DFT results

CaLaAuCu [F-43m] by r²SCAN-L => computed energy gap 0.00 eV
Cd3Mg3S5Te [No. 156] by PBEsol+D3 (remark: doubtful: the gap is so narrow that the bands may be crossed or inverted) => computed energy gap 0.14 eV
TiSiC2 [P63mc], on the lattice of HfSiC2 by DFT-HSE06 => computed energy gap 1.80 eV
Pt2AgCu5 [No. 123] by DFT (LDA) => computed energy gap 0.00 eV
Ti3PtSe8 [P-3m1], on the lattice of Hf3PtSe8 by HISS => computed energy gap 0.73 eV
Li3Ag3In2Al4Se12 [No. 82] by DFT (LDA) => computed energy gap 1.39 eV
PtRh3 [No. 65] by DFT-r2SCAN => computed energy gap 0.00 eV
InAl3Sb4 [No. 25], uniaxial strain ∥ [100]: -0.8% by PBE0 => computed energy gap 2.15 eV
Rb2BaCd2O4 [No. 12] by DFT-PBEsol => computed energy gap 1.39 eV
SrNi2Si2N [I4/mmm], +3% uniaxial strain along [100] by r²SCAN-L => computed energy gap 0.00 eV
BiInTe2 [No. 166] by DFT-PBEsol => computed energy gap 0.00 eV
Ca2AuAs [No. 225] by B3LYP => computed energy gap 0.96 eV
In2Al2PAs3 [P3m1], +1.2% biaxial strain in the (10-10) plane by DFT-PBEsol => computed energy gap 0.53 eV
Sb2O2S [No. 11] by r²SCAN+D4 => computed energy gap 2.43 eV
SrCoO6I [P312], on the lattice of SrRhO6I by DFT-HSE06 (remark: doubtful: two programs disagree under PBEsol) => computed energy gap 4.03 eV
Sr2PdGa3 [No. 187] by PBEsol+DMFT => computed energy gap 0.00 eV